Simulation summary

| formula | space group | case | functional | remark | result |
|---|---|---|---|---|---|
| Cs2VF4 | I4/mmm | O substituting for F (next to 1 V), 1 in 20 | r2SCAN meta-GGA | not the ground state | net spin moment of the cell 14 μB |
| Ga4TeSe3 | Pmn21, no. 31 | Ge substitutional on Ga (site 3 of 4), 1 in every 16 substituted | DFT-LDA | doubtful | net spin moment of the cell 0.183 μB; largest spin moment on one atom 0.021 μB |
| glaserite-type Rb3LuP2O8 | - | neutral P-site vacancy, 42 atoms per supercell | r2SCAN meta-GGA | - | net spin moment of the cell 1 μB; largest spin moment on one atom 0.456 μB |
| beta-Y2Si2O7 | - | Na substitutional on Y, 1 in every 6 substituted | r2SCAN meta-GGA | - | net spin moment of the cell 2 μB; largest spin moment on one atom 0.296 μB |
| KTaO3 | Pm-3m | Cr substituting for Ta, 25% Cr | DFT (PBEsol) | - | net spin moment of the cell 0.998 μB; largest spin moment on one atom 0.893 μB |
| Mg2VO3 | Immm, no. 71 | S substitutional on O (site 2 of 2), 1 in every 18 substituted | r²SCAN+rVV10 | - | net spin moment of the cell 0.000 μB; largest spin moment on one atom 2.285 μB |
| InGa6AlN8 | P3m1, no. 156 | neutral Ga-site vacancy (site 2 of 6), 48 atoms per supercell | r2SCAN meta-GGA | - | net spin moment of the cell 3 μB; largest spin moment on one atom 0.593 μB |
| KTlTe2 | I4/mcm, no. 140 | Pb substitutional on Tl, 1 in every 8 substituted | BEEF-vdW | doubtful | net spin moment of the cell 0.495 μB; largest spin moment on one atom 0.045 μB |
| TiCoPtAl | R3m, no. 160 | Nb substitutional on Ti, 1 in every 8 substituted | SOGGA11 | doubtful | net spin moment of the cell 0.068 μB; largest spin moment on one atom 1.237 μB |
| InMnF3 | P-1 | Bi substituting for Mn, 1 in 6 | DFT (PBEsol) | not the ground state | net spin moment of the cell 24 μB; largest spin moment on one atom 4.258 μB |
| geikielite (MgTiO3) | - | Cu substitutional on Ti, doped with 12.5% copper | DD-PBE0 | - | net spin moment of the cell 1 μB |
| Rb2LiCrBr6 | P-3m1, no. 164 | Na substitutional on Rb, 1 in every 6 substituted | r²SCAN+rVV10 | - | net spin moment of the cell 9 μB; largest spin moment on one atom 2.941 μB |
| K3TaSe2Po2 | Fmm2 | W substituting for Ta, 1 in 4 | r2SCAN meta-GGA | - | net spin moment of the cell 1 μB; largest spin moment on one atom 0.606 μB |
| Rb2Sb2SSe3 | P1, no. 1 | Bi substitutional on Se (site 2 of 3), 1 in every 12 substituted | mBEEF | - | net spin moment of the cell 1.001 μB; largest spin moment on one atom 0.322 μB |
| orthorhombic MoO3 | - | Pd substitutional on Mo, doped with 25% palladium | rVV10 | - | net spin moment of the cell 2 μB; largest spin moment on one atom 0.749 μB |
| Ca2MnBr6 | - | S substitutional on Br (next to 2 Ca and 1 Mn) in a sheet, 1 in every 18 substituted | HLE17 | - | net spin moment of the cell 14 μB; largest spin moment on one atom 4.610 μB |
| LiCl | P63/mmc | neutral Cl vacancy, 48-atom cell | r2SCAN meta-GGA | - | net spin moment of the cell 1 μB; largest spin moment on one atom 0.021 μB |
| Mg2VO4 | Fd-3m, no. 227 | Nb substitutional on vanadium, 1 in every 4 substituted | HSE06 hybrid DFT | - | net spin moment of the cell 4 μB; largest spin moment on one atom 1.361 μB |
| Mn3Al9Si | P63/mmc, no. 194 | Mg substitutional on Mn, 1 in every 6 substituted | r²SCAN+rVV10 | doubtful: the moment doesn't fit the electron count, so bands are partly filled on this k-mesh | net spin moment of the cell 8.407 μB; largest spin moment on one atom 2.170 μB |
| melilite-type Ba2CoSi2O7 | - | Sr substitutional on Ba, doped with 25% strontium | WC | - | net spin moment of the cell 6 μB; largest spin moment on one atom 2.395 μB |
| In3GaN2As2 | Cm, no. 8 | neutral In-site vacancy (next to 1 N), 48 atoms per supercell | N12 | doubtful | net spin moment of the cell 0.250 μB; largest spin moment on one atom 0.073 μB |
| Cs4Al4AsTe7 | P1, no. 1 | two widely spaced dopants | r2SCAN meta-GGA | - | net spin moment of the cell 2 μB; largest spin moment on one atom 0.403 μB; interaction energy of the pair (negative for attraction) -0.034 eV |
| NbBr2I2 | Immm, no. 71 | S substitutional on Br, 1 in every 12 substituted | r²SCAN+D3(BJ) | - | net spin moment of the cell 1 μB; largest spin moment on one atom 0.534 μB |
| KB2TaO6 | Pmn21, no. 31 | neutral B-site vacancy, 40 atoms per supercell | r2SCAN meta-GGA | - | net spin moment of the cell 1 μB; largest spin moment on one atom 0.420 μB |
| Ag2ZnSnS3Te | P1 | I substituting for Te, 1 in 5 | DFT (PBEsol) | doubtful | net spin moment of the cell 0.235 μB; largest spin moment on one atom 0.040 μB |
| Te2SeO7 | - | vanadium substitutional on Te in a sheet, 1 in every 8 substituted | mBEEF | - | net spin moment of the cell 1 μB; largest spin moment on one atom 1.007 μB |
| scheelite-type YVO4 | I41/a | Au substituting for V, 1 in 4 | PBEsol+SOC | doubtful: the moment doesn't fit the electron count, so bands are partly filled on this k-mesh | net spin moment of the cell 1.868 μB; largest spin moment on one atom 0.412 μB; largest orbital moment on one atom, in size 0.027 μB |
| Cs2MgFeC6N6 | Fm-3m, no. 225 | Ga substitutional on C, 1 in every 12 substituted | r²SCAN+rVV10 | - | net spin moment of the cell 1 μB; largest spin moment on one atom 0.600 μB |
| MgIn2SnO6 | R3 | neutral Sn vacancy, 40-atom cell | DFT (PBEsol) | - | net spin moment of the cell 4.001 μB; largest spin moment on one atom 0.447 μB |
| tavorite-type LiPVO4F | - | Ge substitutional on P, 1 in every 4 substituted | r²SCAN+D3(BJ)-ATM | - | net spin moment of the cell 7 μB; largest spin moment on one atom 1.550 μB |
| MgVO3 | Cmcm, no. 63 | Sb substitutional on vanadium, 1 in every 6 substituted | DFT (PBEsol) | - | net spin moment of the cell 4 μB; largest spin moment on one atom 0.766 μB |
| Al10Ge2O19 | Cmc21 | F substituting for O (site 15 of 15), 1 in 38 | DFT (PBEsol) | - | net spin moment of the cell 1 μB; largest spin moment on one atom 0.178 μB |